Simulation summary

Q: What does r²SCAN on HSE06 geometries give for Ti_i in β-Si3N4 (charge 0, spin 1, about Ci symmetry, nucleus: Si with 4 N at 1.74 to 1.76 Å, 2.71 Å from the atom with the most spin, mean of 2 alike) (remark: this charge is never the stable one)?
A: The net spin on the atom (in its Voronoi cell) is -0.022 electrons.

Q: What does PBEsol on HSE06 geometries give for the O_i-Si_Hf complex in monoclinic HfO2 (P2_1/c, No. 14) (charge +1, spin 1/2, about C1 symmetry, nucleus: Hf with 7 O at 2.05 to 2.21 Å, 2.98 Å from the atom with the most spin)?
A: The net spin on the atom (in its Voronoi cell) is 0.002 electrons.

Q: What does PBEsol on HSE06 geometries give for P on Al's site in α-Al2O3 (R-3c) (charge -1, spin 1/2, about C3 symmetry, nucleus: P with 3 O at 1.88 to 1.90 Å, part of the defect and with the most spin)?
A: The net spin on the atom (in its Voronoi cell) is 0.644 electrons.

Q: What does r²SCAN on HSE06 geometries give for the C_i-Sn_Si complex in diamond cubic Si (charge -1, spin 1/2, about Cs symmetry, nucleus: Si with 1 C at 1.79 Å, 2 Si at 2.31 Å and 1 Sn at 2.62 Å, 2.67 Å from the atom with the most spin) (remark: probably depends on the cell's size)?
A: The net spin on the atom (in its Voronoi cell) is 0.027 electrons.

Task: estimate the r²SCAN on HSE06 geometries result for B_Si in sinoite (Si2N2O) (charge 0, spin 1/2, about C1 symmetry, nucleus: Si with 1 O at 1.61 Å and 3 N at 1.69 to 1.81 Å, 1.81 Å from the atom with the most spin, mean of 2 alike).
Answer: net spin on the atom (in its Voronoi cell) -0.004 electrons

Task: estimate the r²SCAN on HSE06 geometries result for the H_i-B_C complex in 4H-SiC (P6_3mc, No. 186) (4H polytype, charge -1, spin 1/2, on the quasi-cubic site of C, about Cs symmetry, nucleus: C with 4 Si at 1.87 to 1.89 Å, 3.4 Å from the atom with the most spin, mean of 2 alike) (remark: this charge is never the stable one).
Answer: net spin on the atom (in its Voronoi cell) 0.008 electrons

Task: estimate the r²SCAN on HSE06 geometries result for Cu on C's site in C (Fd-3m) (charge -1, spin 1, about C2v symmetry, nucleus: C with 4 C at 1.54 to 1.56 Å, 2.86 Å from the atom with the most spin, mean of 2 alike).
Answer: net spin on the atom (in its Voronoi cell) 0.009 electrons

Q: What does r²SCAN on HSE06 geometries give for Cu_Si in alpha-quartz SiO2 (charge +1, spin 2, about C2 symmetry, nucleus: Si with 4 O at 1.59 to 1.69 Å, 3.36 Å from the atom with the most spin, mean of 2 alike) (remark: a lower, rearranged state exists)?
A: The net spin on the atom (in its Voronoi cell) is -0.012 electrons.

Task: estimate the r²SCAN on HSE06 geometries result for the F_i-v_Ga complex in wurtzite GaN (P6_3mc, No. 186) (charge -1, spin 1/2, about C1 symmetry, nucleus: Ga with 4 N at 1.93 to 1.95 Å, 1.93 Å from the atom with the most spin).
Answer: net spin on the atom (in its Voronoi cell) -0.004 electrons

Task: estimate the HSE06 result for Cr_Ga in InGaZnO4 (P2/m, No. 10) (Ga and Zn ordered in rows, charge 0, spin 3/2, about Cs symmetry, nucleus: In with 6 O at 2.15 to 2.21 Å, 3.63 Å from the atom with the most spin, mean of 2 alike).
Answer: net spin on the atom (in its Voronoi cell) 0.002 electrons, net s spin on the atom (in its PAW sphere) 0.002 electrons and net p spin on the atom (in its PAW sphere) 0.001 electrons

Q: What does PBEsol on HSE06 geometries give for v_Si in zinc-blende Si0.5Ge0.5 (an ordered alloy, charge -2, spin 1, about C3v symmetry, nucleus: Ge with 4 Si at 2.40 to 2.42 Å, 4.12 Å from the atom with the most spin, mean of 6 alike) (remark: the ground state is unsure)?
A: The net spin on the atom (in its Voronoi cell) is 0.028 electrons.

Q: What does HSE06 give for the v_P-v_Ga complex in zinc-blende GaP (F-43m, No. 216) (charge +1, spin 1/2, about Cs symmetry, nucleus: P with 3 Ga at 2.35 Å, with the most spin)?
A: The net spin on the atom (in its Voronoi cell) is 0.597 electrons, the net s spin on the atom (in its PAW sphere) is 0.028 electrons, the net p spin on the atom (in its PAW sphere) is 0.314 electrons and the net d spin on the atom (in its PAW sphere) is -0.002 electrons.

Task: estimate the DD-PBE0 on HSE06 geometries result for N_i in β-Ga2O3 (C2/m, No. 12) (charge +1, spin 1, about Cs symmetry, nucleus: Ga with 4 O at 1.83 to 1.86 Å, 3.08 Å from the atom with the most spin).
Answer: net spin on the atom (in its Voronoi cell) 0.001 electrons

Task: estimate the DD-PBE0 on HSE06 geometries result for the H_i-v_As complex in zinc-blende GaAs (F-43m, No. 216) (charge +1, spin 1/2, about Cs symmetry, nucleus: Ga with 4 As at 2.45 to 2.46 Å, 4.08 Å from the atom with the most spin) (remark: this charge is never the stable one).
Answer: net spin on the atom (in its Voronoi cell) 0.026 electrons